Compound; Symmetry; Functional; Formation enthalpy [eV per atom]
Rb₃PmEr₂S₆; C2/m; r²SCAN+rVV10; -2.17
La6Bi5Sb; C2/m; r²SCAN+rVV10; -1.34
CsAtBr₄; C2/c; r²SCAN+rVV10; -0.87
Sr2Pd3GaGe4; P-4m2; DFT-r2SCAN; -0.65